First-principles data

r²SCAN+rVV10 gives Pca2₁ HfO2 with 6.25% In on cation sites, compensated by vacancies on 1.56% of O sites ((001) layer under equibiaxial strain of 0%, one Hf30In2O63 special quasi-random cell, domain-wall-free polarization reversal through the tetragonal phase) a volume per cation site (at the transition state) of 33.29 Å³ and a theoretical band gap (at the transition state) of 4.06 eV. DFT-r2SCAN predicts that a F_O center in sinoite (disilicon dinitride oxide) (M_tot = 1 μ_B at q = 0, M_tot = 0 μ_B at q = -1, metastable state at q = 0) (remark: one charge is never the lowest (negative U); it has rearranged away from the named sites; such energies were too low in their lab check) has a vertical emission energy if radiative (electron capture at charge 0) of 0.10 eV, a vertical photoionization energy (electron release from charge -1) of 5.12 eV, a vertical emission energy if radiative (hole capture at charge -1) of 0.50 eV and a vertical photoionization energy (hole release from charge 0) of 5.53 eV. harmonic transition-state theory on rev-vdW-DF2 predicts that cyclo[CH(SiH3)CHCHCHCH]* → (Cp)* + SiH3* on the Ni/Si-terminated NiSi(010) surface (axes b < a < c) (remark: this method missed its lab check on barriers; a pose with a barely broken bond is lower) has a log10 of the backward rate constant in s⁻¹ (300 °C, per site at unit coverages) of 1.7. r²SCAN+rVV10 gives an adsorbed Fe4 cluster on the basal plane of monolayer 1T-PtSe2 (remark: this method missed its lab check; reactions weren't searched for, so a lower one may exist) an energy of a form that breaks surface bonds, relative to the lowest intact form of -5.29 eV. r²SCAN on HSE06 geometries gives the F_O-Ag_Zn associate in zinc(II) oxide (charge +1, spin 1/2, about Cs symmetry, nucleus: O with 3 Zn at 1.98 to 1.99 Å and 1 Ag at 2.14 Å, 2.14 Å from the atom with the most spin) a quadrupole coupling eQVzz/h of ¹⁷O of -3.66 MHz and a net spin on the atom (in its Voronoi cell) of 0.214 electrons. rev-vdW-DF2 gives solid C3H9B3Cl9N3Si3 (SMILES Cl[Si](Cl)(Cl)CB1NB(C[Si](Cl)(Cl)Cl)NB(C[Si](Cl)(Cl)Cl)N1) (molecular crystal, space group R3c, 2 formula units per primitive cell) a density of 1.750 g/cm³, a lattice constant a of 16.869 Å, a lattice constant c of 12.078 Å and a lowest optical phonon wavenumber at Γ of 32 cm-1. ωB97M-V//ωB97X-D3(BJ) predicts that the gas-phase dissociation Mg(OiPr)2⁻ → Mg(OiPr)⁻ + OiPr (remark: not checked against measurements) has a dissociation energy at 0 K of 3.14 eV. binary-encounter-Bethe (BEB) theory on G0W0 levels//ωB97X-D3(BJ) gives gaseous HNSi (name: iminosilylene) (remark: this method missed its lab check) a peak total electron-impact ionization cross section of 5.95 Å². r²SCAN+rVV10 gives the ligand transfer O* + COF2 → O-COF* + F*, which hands F to a top Al atom (originally bonded to 3 O) on pristine α-Al2O3(0001) (surface unit cell of 1.37 nm²) (remark: not checked against measurements) an adsorption energy before reaction (negative if bound) of -1.33 eV, a reaction energy (from the separated reactants to the product) of -2.28 eV and a reaction energy (from the separated reactants to the product, at the best site found) of -2.83 eV. r²SCAN-D4/SMD//B3LYP-D4 with no outer waters predicts that the aqueous conversion of [Ti(NO3)(H2O)5]²⁺ (pentagonal bipyramidal, doublet, ligand bound by 2 O) to [Ti(NO3)(H2O)6]²⁺ (square antiprismatic, doublet, ligand bound by 2 O) (balanced by liquid water; ligand, in any protonation state: nitrate) (remark: not checked against measurements) has a standard Gibbs energy change at 25 °C of 21.2 kJ/mol. binary-encounter-Bethe (BEB) theory on G0W0 levels//ωB97X-D3(BJ) gives gaseous SnCl2(OEt) (name: dichloro(ethoxo)tin) (remark: not checked against measurements) an electron energy at the peak of the ionization cross section of 70 eV. rev-vdW-DF2 predicts that the reaction Hf(N(CH3)2)3(NH2)* + H* → Hf(N(CH3)2)2(NH2)* + HN(CH3)2* on Hf/N-terminated HfN(100) (remark: a much lower path may exist) has a Hf-N distance in the transition state (breaking bond) of 2.79 Å, a N-H distance in the transition state (forming bond) of 1.38 Å, a magnitude of the transition state's imaginary frequency (rigid slab) of 1340 cm-1, a net Bader charge on the adsorbate in the transition state of -0.33 e and a zero-point correction to the forward barrier of 0.02 eV. DFT-r2SCAN predicts that the 12 O atoms (those within 4 Å of the defect) at interstitial H (charge -1; as H on metal; nearest metals Zn at 1.6 Å, Ga at 1.8 Å, In at 3.1 Å, In at 3.3 Å and In at 3.3 Å) in amorphous In-Ga-Zn oxide (In:Ga:Zn = 3:1:1) (remark: not checked against measurements; a learned potential made the glass; usually not the lowest form at this charge; without the cell's charged background, about 0.2 eV higher per unit of positive charge) has a mean initial-state O 1s binding-energy shift (relative to the same atoms without the defect) of -0.05 eV. rev-vdW-DF2 predicts that Al(C2H5)2Cl adsorbed on the ZrAl3(110) surface, D0₂₃ structure, Al-terminated (remark: some starts fell apart, so it may be short-lived) has a shortest bond from adsorbate Al to surface Al of 2.75 Å, a shortest bond from adsorbate Al to surface Zr of 2.86 Å, a shortest bond from adsorbate C to surface Al of 2.11 Å, a shortest bond from adsorbate Cl to surface Al of 2.37 Å, a longest Al-C bond length within the adsorbate of 2.48 Å and a C-C bond length within the adsorbate of 1.53 Å. transition-state theory on r²SCAN+rVV10 gives the reaction Al-O-H* + LaCp3 → Al-O-La(C5H5)2* + CpH (next cycle's ligand exchange; following O-H* + AlMe3 → O-AlMe2* + CH4 and then O-AlMe2* + H2O → O-AlMe(OH)* + CH4 and then O-AlMe(OH)* + H2O → O-Al(OH)2* + CH4; the grafted Al is bonded to one O and one OH of the surface) on low-cristobalite SiO2(101) carrying 4.9 single (Q³) SiOH groups per 100 Å² (1.63 nm² surface cell) (remark: this method missed its lab check on barriers; the products lie above the transition state; the reference surface relaxed to a lower form; the starting fragment isn't quite the equation's) a log10 of the rate constant of crossing the barrier in s⁻¹ (from the adsorbed state, 100 °C) of 8.4, a log10 of the rate constant of crossing the barrier in s⁻¹ (from the adsorbed state, 200 °C) of 9.4, a log10 of the rate constant of crossing the barrier in s⁻¹ (from the adsorbed state, 300 °C) of 10.0 and a log10 of the rate constant of crossing the barrier in s⁻¹ (from the adsorbed state, 400 °C) of 10.5. PBE0-D3(BJ)//ωB97X-D3(BJ) predicts that the gas-phase dissociation MnCp(C2H4)(CO)2 → MnCp(C2H4)(CO) + CO (remark: not checked against measurements; the double hybrid and the other functionals disagree; a ground state's spin is unsure) has a bond dissociation energy at 0 K of 1.44 eV. r²SCAN ΔSCF on r²SCAN+rVV10 geometries gives a C atom (in C2H5; bonded to 2 H and C, and to 3 W of the surface; one of 2 alike) of the adsorbed product of the step ZnEt* → Zn* + Et* (earlier: ZnEt2 dissociates at its bond to Et) on clean W(110) surface (areal coverage of 0.88 per square nanometer) (remark: its lab check passed, but had no case like this; the product may have lower forms) a core-level C 1s binding energy (from the Fermi level, calibrated to one measured line) of 284.84 eV. TASK on r²SCAN geometries predicts that MgZnO2 (Pmc21) with Ta on 6.25% of the Zn sites (1.3×10²¹ cm⁻³) (ordered alloy, periodic array of neutral dopants, at the undoped r2SCAN lattice, site symmetry m, no spin-orbit coupling) (remark: the same calculation in HSE06 missed its lab check; another form is close in energy, and other methods may prefer it; dopant states pin the Fermi level, so the carrier count is an estimate) has an optical effective mass along a (undoped host with as many electrons in rigid bands) of 0.432 m_e, an optical effective mass along b (undoped host with as many electrons in rigid bands) of 0.459 m_e and an optical effective mass along c (undoped host with as many electrons in rigid bands) of 0.445 m_e. DFT-r2SCAN gives an In atom (neighbours O at 2.07, 2.12, 2.16, 2.33 and 2.40 Å; H at 1.81 Å; nearest metal Ga at 3.01 Å; 1.81 Å from the defect) at an O vacancy holding one H (charge -1; as H on metal; the missing O was bonded to 2 In and 1 Ga; nearest metals Ga at 1.5 Å, In at 1.8 Å, In at 2.3 Å, Ga at 3.0 Å and Ga at 3.3 Å) in amorphous In-Ga oxide (In:Ga = 1:1) (remark: not checked against measurements; a learned potential made the glass; it may ionize in a larger cell; metals trap two of the electrons, and in HSE06 such forms are almost never as stable as charge +1; without the cell's charged background, about 0.2 eV higher per unit of positive charge; with the core hole its sign may differ) an initial-state In 1s binding-energy shift (relative to its element's mean in the defect-free film) of -0.41 eV and an initial-state In 1s binding-energy shift (relative to the same atom without the defect) of -0.37 eV. DFT-r2SCAN predicts that the H_i-N_O associate in quartz-type germania (charge +1, C1 symmetry, local vibrational mode: the 3rd highest of 3, an asymmetric Ge-N-Ge stretch, in a phonon gap) has a share of the mode's kinetic energy (on the defect's N) of 0.74, a share of the mode's kinetic energy (on the defect's H) of 0.13, a share of the mode's kinetic energy (on a Ge 1.91 Å from the defect's N) of 0.05, a share of the mode's kinetic energy (on a Ge 1.92 Å from the defect's N) of 0.04 and an angle of the motion from the c axis (for the defect's N) of 57 degrees. ωB97M-V//ωB97X-D3(BJ) gives the gas-phase ligand exchange Hf(N(CH3)2)4 + BCl3 → Hf(N(CH3)2)3Cl + BCl2N(CH3)2 a Eckart tunneling factor at the highest transition state (100 °C) of 1, a Eckart tunneling factor at the highest transition state (200 °C) of 1, a Eckart tunneling factor at the highest transition state (300 °C) of 1 and a Eckart tunneling factor at the highest transition state (400 °C) of 1. B3LYP-D4/C-PCM gives the second transition state for hydrolysis of the Si–Ge bond in the SiGe cluster model Si(GeH3)(OH)2-GeH3 in water (1 further explicit water, in pure water, direct path with no adduct; at this point: H transfer) a Si-Ge distance (bond to the leaving group) of 4.319 Å and a magnitude of the imaginary frequency of 263 cm-1. harmonic transition-state theory on RPBE//rev-vdW-DF2 predicts that the surface reaction Al(CH3CH(CH2)CH3)2(acac)(ads) → Al(CH3CH(CH2)CH3)2(ads) + acac(ads) on Al/Ru-terminated RuAl(110) (acac: acetylacetonate) (remark: the barrier may be too low, as DFT didn't follow the whole path; DFT didn't follow the whole path; the reactant is unbound in this method, so this means little) has a log10 of the forward rate constant in s⁻¹ (200 °C) of 3.9, a log10 of the forward rate constant in s⁻¹ (300 °C) of 5.7 and a log10 of the forward rate constant in s⁻¹ (400 °C) of 6.9. DFT-r2SCAN gives copper interstitial at the As-core 90-degree Shockley partial in aluminum arsenide (F-43m, no. 216) (Burgers vector 1/6⟨112⟩, line along ⟨110⟩, glide plane (111), core structure: glide set, with the double-period reconstruction, one defect per 16.1 Å of line) a distance from Cu to its nearest atom (in the bulk, charge +1) of 2.49 Å and a Löwdin charge of Cu (in the bulk, charge +1) of 0.83 e. RPBE at r²SCAN's lattice gives the V_B-Si_B associate in boron nitride (F-43m, no. 216) (q = +1, point group Cs) (remark: the ground state's spin is unsure) a mean distance from Si to 4 N neighbours (for the defect's Si) of 1.688 Å. DFT-HSE06 gives the Nb_Zr-C_O associate in monoclinic zirconium dioxide (charge 0, spin 1/2, on the O site with 4 Zr at a mean 2.21 Å, about C1 symmetry, nucleus: O with 3 Zr at 2.15 to 2.27 Å and 1 Nb at 2.23 Å, 2.54 Å from the atom with the most spin) (remark: this charge is never the stable one) a net p spin on the atom (in its PAW sphere) of 0.050 electrons. HSE06 on r²SCAN geometries gives an O atom (bonded to 2 Ga; 2.83 Å from the defect) at an O vacancy holding one H (charge -1; as H on metal; the missing O was bonded to 1 In and 2 Ga; nearest metals Ga at 1.8 Å, In at 2.1 Å, Ga at 2.1 Å, Ga at 3.4 Å and Ga at 3.6 Å) in non-crystalline In-Ga oxide of metal composition In:Ga = 1:5 (remark: such values missed their lab check; a learned potential made the glass; metals trap two of the electrons, and in HSE06 such forms are almost never as stable as charge +1) a quadrupole coupling C_Q of ¹⁷O of -5.22 MHz. r²SCAN on r²SCAN+rVV10 geometries predicts that a surface O atom (bonded to H, and to Si of the adsorbate; donating an H bond to O; 0.3 Å above the adsorbate-free surface's top heavy atom) beside reacted SiHCl3 (split into Cl3HOSi (with OH from the slab, with no bond to the surface) and H (on Si)) on (OH + H)/Si0.5Ge0.5(100) (Si–OH and Ge–H on each dimer, alternate sides of the row) (areal coverage of 0.82 per square nanometer) (remark: one random arrangement of the alloy; other products may be lower) has a Bader charge of O (ground state) of -1.52 e and a Bader charge of O (with the core hole, counting its charge) of -0.92 e. RPBE predicts that Si diffusion along the (21-31) twin boundary in hcp Ru (remark: the same calculation in r2SCAN missed its lab check) has an energy of the substitutional Si above the most stable state of Si there of 0.00 eV, an energy of the pair of substitutional Si and a vacancy on Ru sites above the most stable state of Si there of 1.32 eV and an energy of the Si interstitial or interstitialcy above the most stable state of Si there of 0.34 eV. collision-limit rate theory on PW6B95-D3(BJ)//ωB97X-D3(BJ) predicts that the gas-phase protolysis Hf(NH2)2F2 + NH3 → Hf(NH2)3F + HF (remark: the same calculation in ωB97M-V missed its lab check on rates; no saddle was found, and the real rate may be far lower) has a log10 of an upper bound on the rate constant in cm³ molecule⁻¹ s⁻¹ (100 °C, high-pressure limit) of -25.9, a log10 of an upper bound on the rate constant in cm³ molecule⁻¹ s⁻¹ (200 °C, high-pressure limit) of -22.4, a log10 of an upper bound on the rate constant in cm³ molecule⁻¹ s⁻¹ (300 °C, high-pressure limit) of -20.1 and a log10 of an upper bound on the rate constant in cm³ molecule⁻¹ s⁻¹ (400 °C, high-pressure limit) of -18.4. DFT-r2SCAN gives a Zn_Y center in cubic yttria (6-fold O-coordinated Y site, mean distance 2.28 Å, total magnetic moment 1 μB for q = 0 and 0 μB for q = -1) (remark: the same atoms are lower as another defect; such values missed their lab check) an effective phonon energy (charge 0, along the 0/-1 configuration coordinate) of 28 meV, a relaxation energy (charge -1, from the geometry of charge 0) of 0.89 eV, a Huang Rhys factor (charge -1, from the geometry of charge 0) of 20, an effective phonon energy (charge -1, along the 0/-1 configuration coordinate) of 37 meV and an emission width at 0 K (electron capture at charge 0) of 0.51 eV. rev-vdW-DF2//r²SCAN+rVV10 gives the etch step H2O2(g) → H2O (near the surface, with no covalent bond to it) + O (on the site's own Si and its neighbour Si), with the surface's Si-Si (the named bond) parted (the first reaction of H2O2 near the Si-Si chain bond of (*Si)(*SiH)2SiH) on (110) surface of silicon with every outermost atom terminated by a single hydrogen atom (1.25 nm² supercell) (remark: r2SCAN+rVV10 missed its lab check on barriers; another bond may react more easily) an activation barrier (from the adsorbed state) of 0.61 eV, a transition-state energy (relative to the separated reactants) of 0.43 eV, a reverse barrier of 4.94 eV and an overall barrier (largest rise from any state to a later one) of 0.61 eV.